Task: estimate the r²SCAN result for copper at the Σ9 (114)[11̄0] symmetric tilt grain boundary in bcc tungsten (lowest-energy site, one solute atom per 0.85 nm²).
Answer: distance from the Cu solute to the nearest W atom 2.55 Å, QTAIM charge of the Cu solute -0.59 e and Voronoi polyhedral volume of the Cu solute atom 14.7 Å3